Computed values

Formula  System  Method  Isotropic ¹³C hyperfine coupling a [MHz]  Axial ¹³C hyperfine coupling b (A∥ = a + 2b) [MHz]  Net spin on the atom (in its Voronoi cell) [electrons]
4H-SiC  complex of a substitutional Ga impurity at the Si site and a substitutional O impurity at the C site, 4H polytype, charge 0, spin 1/2, on the hexagonal site of Si and the quasi-cubic site of C, about C1 symmetry, nucleus: C with 4 Si at 1.88 to 1.89 Å, 4.58 Å from the atom with the most spin  PBEsol on HSE06 geometries  30.4  1.16  0.017
diamond (C)  complex of substitutional B and substitutional Si, charge 0, spin 1/2, about C3v symmetry, nucleus: C with 4 C at 1.53 to 1.54 Å, 4.8 Å from the atom with the most spin, mean of 3 alike  PBEsol on HSE06 geometries  2.72  1.07  0.007